Computed values

Calculations on tetrakis(dimethylamido)hafnium adsorbed on a full inhibitor layer of benzotriazole (bound by benzotriazole + OH* → C6H4N3* + H2O; 4.2 per nm²) on a-HfO2 (6.7 OH/nm²) (1.19 nm² cell, gas at 10 Pa) with transition-state theory on rev-vdW-DF2//r2SCAN+rVV10 (remark: not checked against measurements; one patch of a glass that a learned potential made; with estimated vibrations) yield a log10 of the equilibrium site occupancy (fraction of sites) by the intact molecule at 250 °C, neglecting reactions of -9.1.